First-principles data

* the second transition state in the aqueous cleavage of the Si-O bond of Si(OSiH3)2F-OSiH3 (a cluster model of SiO2) by NH2O⁻, 3 further explicit waters, etchant at 1 mol/L, associative path; at this point: Si-O forms: ωB97M-V/SMD//B3LYP-D4 Wiberg bond index of the Si–O bond to the leaving group 0.59, IAO charge on the central Si atom 1.86 e, IAO charge on the leaving O -1.02 e, Si-O Wiberg bond order (forming bond) 0.09
* ClF₃ on amorphous Al₂O₃ with 7.2 OH/nm², coverage 0.90 per nm², intact: r²SCAN+rVV10 (remark: one small patch, and a learned potential made the glass; the surface is metastable, as it has a lower form; at best metastable, as a reacted form is lower in r2SCAN+rVV10) d_min(F_ads-Al_surf) 2.12 Å, largest Δr(Cl–F) upon adsorption 0.195 Å
* the first transition state in the aqueous cleavage of the Si-Ge bond of SiH(GeH3)2-GeH3 (a cluster model of SiGe) by water, 3 further explicit waters, in pure water, associative path; at this point: Si-O forms and 2 H transfers: ωB97M-V/SMD//B3LYP-D4 Wiberg bond index of the Si–Ge bond to the leaving group 0.66, IAO charge on the central Si atom 0.50 e, IAO charge on the leaving Ge -0.05 e, Si-O Wiberg bond order (forming bond) 0.40
* otherwise hydrogen-covered (0001) face of 4H-SiC with bilayer steps, reaction C2H4(g) → C2H4* (addition to dangling bonds; one C atom bonds to the bare site) at a bare C atom at a step's edge, a neighbouring C bears H, 2.62 nm² cell: ωB97M-V//r²SCAN+rVV10 with a CCSD(T) cluster correction (remark: not checked against measurements) adsorption energy prior to reaction, negative for binding -0.29 eV, energy of the product relative to the separated reactants -0.51 eV
* anatase TiO₂ supercell of 8 formula units with 2 Ga and 1 W substituting for Ti, lowest arrangement found, stress-free, space group Cm, the ideal anatase cell's axes a ≤ b: LDA (remark: the same calculation in r2SCAN+rVV10 missed its lab check) soft-mode frequency ωs in the a direction 263 cm^-1, frequency of the b-polarised soft phonon 155 cm^-1, c-axis soft-mode frequency 322 cm^-1, soft-mode fraction of the ionic dielectric constant along a 0.44, proportion of the ionic dielectric response along b arising from the soft phonon 0.16, soft-mode fraction of the ionic dielectric constant along c 0.21
* CH₂C* on O-precovered Ir(111), 7.8 O nm⁻², 1.03 nm² cell: rev-vdW-DF2 (remark: this method missed its lab check on clean surfaces) formation energy referenced to gas-phase CH₄ and H₂ 2.40 eV, adsorption energy difference from the bare surface (positive if weaker) 1.06 eV
* amorphous oxide with a metal composition of In:Ga:Zn = 2:1:1, metal with a share of the trapped electrons at an O vacancy (charge 0): r²SCAN ΔSCF (remark: not checked against measurements; a learned potential made the glass; some sites may ionize in a larger cell; some sites include a lasting rearrangement of the glass) mean In 3d binding energy of the 8 sites bound to 5 O minus that of all In atoms in the defect-free film -0.41 eV
* silicon (Si) [Fd-3m, cubic], ordered alloy with germanium at a site fraction x = 1/8 on the silicon sublattice, neutral Si7Ge cell of symmetry P-43m, in shear on (111) along [11-2], other stresses relaxed: HSE06 on r²SCAN geometries (remark: not checked against measurements; a rough estimate, from a coarse k-mesh; earlier instabilities weren't tested) ideal shear strength (estimated at the r2SCAN peak strain) 9.29 GPa
* the gas-phase dissociation Ge(OMe)⁺ → Ge⁺ + OCH3: ωB97M-V//ωB97X-D3(BJ) (remark: not checked against measurements) ΔE of dissociation at 0 K 4.86 eV
* IrAl(001)/PbTiO₃(001)/IrAl(001) capacitor (P4mm film, Ir-terminated electrodes) under short-circuit boundary conditions, 16 cation planes thick, ending in TiO2 below and PbO above, CsCl-type IrAl strained to fit the film, abrupt single-domain model, polarized toward the top interface, planes counted from the interface that the polarization points away from: r²SCAN+rVV10 (remark: not checked against measurements; the electrode is strained by up to 8.3%) PDOS of cation plane 13 at the Fermi level 0.00098 per eV per cation, PDOS of cation plane 14 at the Fermi level 0.0020 per eV per cation, PDOS of cation plane 15 at the Fermi level 0.026 per eV per cation, PDOS of cation plane 16 at the Fermi level 0.095 per eV per cation
* interstitially incorporated Sn in amorphous Ti₃₇Al₂₇C₃₆, relaxed from the largest voids, mean over sites: r2SCAN (remark: a learned potential made the glass) magnetic moment on Sn at the transition state for the lowest-energy-barrier hop 0.0 Bohr magnetons, dNN(Sn) at the saddle point of the lowest-barrier hop 2.54 Å
* H atom transfer from adsorbed SiH₃Cl to the Si-terminated NbSi₂(10-12) surface, leaving SiH₂Cl*: harmonic transition-state theory on r²SCAN+rVV10//rev-vdW-DF2 (remark: the same calculation in rev-vdW-DF2 missed its lab check on barriers) log₁₀ of the forward rate constant kf (s⁻¹) at 200 °C 13.0, log₁₀ of the forward rate constant kf (s⁻¹) at 300 °C 13.1, log₁₀ of the forward rate constant kf (s⁻¹) at 400 °C 13.1, log10 of the reverse rate constant in s⁻¹ at 300 °C, per site at unit coverages 8.1, log10 of the probability of reaction per surface impingement from the gas at 300 °C 0.0
* gas-phase dissociative ionization e⁻ + Pt(MeCp)Me2 → Pt(MeCp)Me + CH3⁺ + 2 e⁻: r²SCAN-D4//ωB97X-D3(BJ) (remark: not checked against measurements; a ground state's spin is unsure) thermodynamic threshold energy at 0 K 12.61 eV
* wurtzite Al0.67Sc0.33N with Hf on 4.17% of the cation sites and C on 4.17% of the anion sites, stress-free, one quasi-random Al30Sc16Hf2C2N46 cell: r²SCAN+rVV10 (remark: this method missed its lab check) ε∞,⊥ 5.23, electronic dielectric constant along [0001] 5.58
* Mg-substituted polar orthorhombic HfO₂ with Mg on 3.12% of cation sites and 1.56% of the O sites vacant to compensate it, (001) film at -1% biaxial strain, one quasi-random Hf31MgO63 cell: LDA (remark: not checked against measurements) a-axis length 5.122 Å, lattice constant b 4.925 Å, cell parameter c 5.043 Å
* P21/c-phase ZrO₂ with 3.12% of cation sites Gd, 3.12% of cation sites Sc and 1.56% of O sites vacant to compensate charge, stress-free, one quasi-random Zr30GdScO63 cell: PBEsol (remark: not checked against measurements) mean high-frequency relative permittivity 5.23